Calculated properties

Crystal & Symmetry & Case & Functional & Remark & Result \\
\hline
Rh thermal ALD process [RhCl(PF3)2]2/H2 on Rh(211) & - & doses: 10 Pa for 2 s then 100 Pa for 10 s, with 5 s purges & a mean-field microkinetic model on RPBE//rev-vdW-DF2 (worse than guessing on published processes) & this model missed its lab check; every site acts as a step edge in the model; self-limited growth & net Rh growth per cycle (300 °C) 8.8 atoms/nm² \\
InP & F-43m & ordered alloy with S on 1 of 8 P sites, neutral In8P7S cell of symmetry F-43m, in tension along [111], other stresses relaxed & r2SCAN meta-GGA & - & volume change (at 13.8% tensile strain) 7.7 %; volume change (at 14.4% tensile strain) 8.2 %; volume change (at 14.7% tensile strain) 8.5 %; volume change (at 15% tensile strain) 8.9 % \\
S diffusing inward at the Si-terminated MnP-type RhSi(011) surface & - & b < a < c setting, 1.3 S/nm², from the most stable surface site to the most stable site within 2.15 Å of the surface & RPBE on rescaled rev-vdW-DF2 geometries & not checked against measurements; the saddle leads to a state with a displaced host atom & overall barrier (without zero-point energy) 3.84 eV \\
Si0.5Ge0.5(100), with OH on each dimer's Si and H on its Ge, on alternate sides of the row & - & C atom (in C11H24N3Zr; bonded to 3 H and N; one of 6 alike) of reacted ZrCp(NMe2)3 (turned into C11H24N3Zr (with H from the slab, on O)), coverage 0.82 per nm² & r²SCAN ΔSCF on r²SCAN+rVV10 geometries & not checked against measurements; one random arrangement of the alloy; other products may be lower & core-level C 1s binding-energy shift (relative to C bonded to 3 H and N in gaseous ZrCp(NMe2)3) -0.67 eV; initial-state part of the C 1s shift (relative to C bonded to 3 H and N in gaseous ZrCp(NMe2)3) 0.32 eV; final-state (screening) part of the C 1s shift (relative to C bonded to 3 H and N in gaseous ZrCp(NMe2)3) -0.99 eV \\